DFT results

1. TlSmSe2 (thallium samarium selenide) (space group R-3m): r2SCAN+rVV10 mean electron effective mass 0.72 m_e
2. Rb2HgCdBr6 (rubidium mercury cadmium bromide) (space group Fm-3m): r2SCAN+rVV10 mean electron effective mass 0.14 m_e
3. Li10AuN3 (lithium gold nitride) (space group P-6m2): r2SCAN+rVV10 mean electron effective mass 0.20 m_e
4. cubic cadmium peroxide (space group Pa-3): r2SCAN+rVV10 mean electron effective mass 2.41 m_e
5. Ac2GeI2 (space group R-3m): r2SCAN+D4 mean electron effective mass 0.49 m_e
6. beta-magnesium arsenide (space group P-3m1): r²SCAN mean electron effective mass 0.31 m_e
7. In2AsSeBr (space group Cmc21): r²SCAN mean electron effective mass 0.22 m_e
8. AuAlS2 (gold aluminum sulfide) (space group R-3m): r2SCAN+rVV10 mean electron effective mass 0.32 m_e
9. indium sulfoiodide (space group Pmmn): r2SCAN+rVV10 mean electron effective mass 0.53 m_e
10. CaIn2P2 (calcium indium phosphide) (space group P63/mmc): r2SCAN, without spin-orbit coupling mean electron effective mass 0.29 m_e
11. anti-K2NiF4-type Bi2Ca4O: r2SCAN+rVV10 mean electron effective mass 0.26 m_e
12. tungsten sulfoselenide (space group P-3m1): HSE06 with spin-orbit coupling where it matters mean electron effective mass 0.61 m_e
13. MgZnO2 (magnesium zinc oxide) (space group Pna21): r²SCAN mean electron effective mass 0.32 m_e
14. CaLu2Se4 (calcium lutetium selenide) (space group P2/m): r2SCAN+rVV10 mean electron effective mass 0.40 m_e
15. NbSe2I2 (space group C2/m): r²SCAN mean electron effective mass 1.37 m_e
16. MgP4 (space group P21/c): r²SCAN mean electron effective mass 0.50 m_e